{"formula": "YbCo5P3", "sg": "Pnma", "xc": "r2SCAN", "ΔE_f [eV atom⁻¹]": -0.73}
{"formula": "BaTeS₂", "sg": "Imm2, orthorhombic", "xc": "r²SCAN+rVV10", "energy spacing of the two uppermost valence bands [eV]": 1.58}
{"formula": "NaPuSnBr₆", "sg": "P3̄1c, trigonal", "xc": "r²SCAN+rVV10", "energy above the convex hull [meV atom⁻¹]": 45, "E_coh [eV atom⁻¹]": 3.40, "theoretical density [g/cc]": 4.85, "ΔH_f (incl. SOC) [eV atom⁻¹]": -1.475}
{"formula": "ScZr₃Mo₈", "sg": "R3m, rhombohedral", "xc": "r2SCAN", "ε″ (interband, 3 eV)": 22, "ε″ (interband, 5 eV)": 15}
{"formula": "K₂NiCrSe₄", "sg": "Fddd, orthorhombic", "xc": "r²SCAN+rVV10", "DOS spin polarization at E_F [%]": -100}
{"formula": "SrCu₈P₄", "sg": "I4/m, tetragonal", "xc": "r2SCAN", "ΔE_f [eV atom⁻¹]": -0.32}
{"formula": "Ba4Pd3Au", "sg": "Pmm2", "xc": "r2SCAN", "density of states at the Fermi energy including spin-orbit interaction [per eV per atom]": 0.42}
{"formula": "YHSe", "sg": "P6̄m2, hexagonal", "xc": "r²SCAN shifted to the HSE06 gap", "long-wavelength limit of the optical refractive index n_∞": 2.72, "ε_inf": 7.39, "refractive index at a wavelength of 589 nm": 2.92, "birefringence Δn at long wavelengths": 0.032, "Δn(589 nm)": 0.008, "threshold energy for direct absorption of 1 per micrometer [eV]": 2.75}
{"formula": "hexagonal close-packed elemental sodium", "xc": "r2SCAN", "ρλ product along the least favorable axis [×10⁻¹⁶ Ω m²]": 15.2}
{"formula": "Ca₄Th₃PuN₈", "sg": "R3̄m, rhombohedral", "xc": "r2SCAN", "cell volume per atom [Å3/atom]": 16.4}
{"formula": "ScSn₂", "sg": "I4₁/amd, tetragonal", "xc": "r2SCAN", "spectral width of the hyperbolic regime [eV]": 0.00, "average interband dielectric loss factor ε″ over the 800–2500 nm band": 51}
{"formula": "C₈H₈Cl₂N₄Zn", "sg": "Ccce, orthorhombic", "xc": "r²SCAN+rVV10", "band gap pressure coefficient [meV/GPa]": -30.1, "theoretical dE_g/d ln V [eV]": 0.54, "theoretical dE_g^dir/d ln V [eV]": 0.54, "incompressibility K [GPa]": 18.0}
{"formula": "La4Pd12Si", "sg": "Im-3m", "xc": "r2SCAN", "plasma energy [eV]": 3.41, "RMS Fermi velocity [×10⁵ m/s]": 5.70, "ρ_0 × λ [×10⁻¹⁶ Ω m²]": 26.4}
{"formula": "Zr₆InBi₂", "sg": "P6̄2m, hexagonal", "xc": "r2SCAN", "remark": "metallic, and in good metals electrons carry most of the heat", "K/μ": 2.33, "longitudinal elastic wave velocity (v_l) [km s⁻¹]": 4.44, "transverse sound velocity [km s⁻¹]": 2.32, "Debye sound velocity v_D [km s⁻¹]": 2.59, "Debye temp. [K]": 269, "κ_L,min [W m-1 K-1]": 0.61}
{"formula": "Sc₅Rh₄Au", "sg": "P4/mmm, tetragonal", "xc": "r2SCAN", "ε″ (interband, 3 eV)": 6.2, "ε″ (interband, 5 eV)": 12}
{"formula": "NiRhZn₆", "sg": "Fmmm, orthorhombic", "xc": "r2SCAN", "ΔE_f [eV atom⁻¹]": -0.20}
{"formula": "Fe₃(O₂)₄(PO₄)₂", "sg": "P1̄, triclinic", "xc": "r²SCAN+U+rVV10", "K/μ": 2.07, "longitudinal elastic wave velocity (v_l) [km s⁻¹]": 3.49, "transverse sound velocity [km s⁻¹]": 1.89, "Debye sound velocity v_D [km s⁻¹]": 2.11, "Debye temp. [K]": 263, "κ_L,min [W m-1 K-1]": 0.71}
{"formula": "ScMgCu", "sg": "P6̄2m, hexagonal", "xc": "r2SCAN", "remark": "metallic, and in good metals electrons carry most of the heat", "K/μ": 2.88, "longitudinal elastic wave velocity (v_l) [km s⁻¹]": 5.19, "transverse sound velocity [km s⁻¹]": 2.53, "Debye sound velocity v_D [km s⁻¹]": 2.84, "Debye temp. [K]": 319, "κ_L,min [W m-1 K-1]": 0.81}
{"formula": "KMn(SO₄)₂", "sg": "P1̄, triclinic", "xc": "r²SCAN+U", "cell volume per atom [Å3/atom]": 13.7}
{"formula": "Ba₂GaSnN", "sg": "P2₁/m, monoclinic", "xc": "r²SCAN+rVV10", "bulk modulus B [GPa]": 42}
{"formula": "CaMg₂F₆", "sg": "C2/m, monoclinic", "xc": "r2SCAN", "ΔE_f [eV atom⁻¹]": -3.93}
{"formula": "BaIn₃Ge₂", "sg": "C2/m, monoclinic", "xc": "r2SCAN", "minimum indium–germanium bond distance d_min [angstrom]": 2.75, "minimum barium–germanium bond distance d_min [angstrom]": 3.44}
{"formula": "strontium sulphate", "sg": "P6₄22, hexagonal", "xc": "r²SCAN shifted to the HSE06 gap", "threshold energy for direct absorption of 1 per micrometer [eV]": 8.42, "theoretical offset of the absorption onset above the band gap [eV]": 1.13, "threshold energy for direct absorption of 10 per micrometer [eV]": 9.21, "direct absorption coefficient at 589 nm [per μm]": 0.00, "ideal solar conversion efficiency of a 0.5 micron thick PV cell without phonon-assisted absorption [%]": 0.0}
{"formula": "CaLaCu₂", "sg": "P2₁/m, monoclinic", "xc": "r2SCAN", "unscreened plasma energy of the conduction electrons [eV]": 3.04, "smallest principal Drude plasma energy ħω_p [eV]": 2.11, "lowest bulk plasmon energy [eV]": 11.12, "localized surface plasmon resonance quality factor −ε_1/ε_2 at 633 nm": 0.64, "solar absorptance α_s (opaque) [%]": 38, "VLT (10 nm film) [%]": 38}
{"formula": "AuAsO₄", "sg": "Cc, monoclinic", "xc": "r²SCAN+rVV10", "CBM effective mass [mₑ]": 2.00}
{"formula": "Y₂CoPt₃Si₄", "sg": "P4̄m2, tetragonal", "xc": "r2SCAN", "density of states at the Fermi energy including spin-orbit interaction [per eV per atom]": 0.38, "cohesive energy with SOC [eV atom⁻¹]": 5.76}
{"formula": "Ru₄InSn₆", "sg": "I4̄2m, tetragonal", "xc": "r2SCAN", "unscreened plasma energy of the conduction electrons [eV]": 1.73, "smallest principal Drude plasma energy ħω_p [eV]": 1.19, "lowest bulk plasmon energy [eV]": 15.97, "solar absorptance α_s (opaque) [%]": 53, "VLT (10 nm film) [%]": 25, "spectral width of the hyperbolic regime [eV]": 0.00}
{"formula": "Y₇PBr₁₂", "sg": "R3̄, rhombohedral", "xc": "HSE06", "theoretical minimum direct band gap [eV]": 0.25, "theoretical band gap in the presence of spin-orbit coupling [eV]": 0.25, "theoretical minimum direct band gap with spin-orbit coupling [eV]": 0.25}
{"formula": "CeUH₂Br₄", "sg": "P6̄m2, hexagonal", "xc": "r²SCAN+rVV10", "occupation n_5d per Ce atom": 1.8, "occupation n_4f per Ce atom": 1.2, "cerium 4f band centre (filled states only, valence band top at zero) [eV]": -0.92, "occupation n_6d per U atom": 1.9, "occupation n_5f per U atom": 2.7, "uranium 5f band centre (filled states only, valence band top at zero) [eV]": -0.38}
{"formula": "La₃AlO₆", "sg": "Cmc2₁, orthorhombic", "xc": "r²SCAN shifted to the HSE06 gap", "threshold energy for direct absorption of 1 per micrometer [eV]": 6.05, "theoretical offset of the absorption onset above the band gap [eV]": 0.25, "threshold energy for direct absorption of 10 per micrometer [eV]": 6.43, "direct absorption coefficient at 589 nm [per μm]": 0.00, "ideal solar conversion efficiency of a 0.5 micron thick PV cell without phonon-assisted absorption [%]": 0.0}
{"formula": "Bi2Mo3O12", "sg": "C2/c", "xc": "r2SCAN", "stiffness coefficient c11 [GPa]": 98.4, "stiffness coefficient c12 [GPa]": 13.1, "stiffness coefficient c13 [GPa]": 39.9, "stiffness coefficient c22 [GPa]": 76.5, "stiffness coefficient c23 [GPa]": 34.6, "stiffness coefficient c33 [GPa]": 103}
{"formula": "Rb3TiBr7", "sg": "Cm", "xc": "HSE06", "theoretical bandgap energy [eV]": 2.60}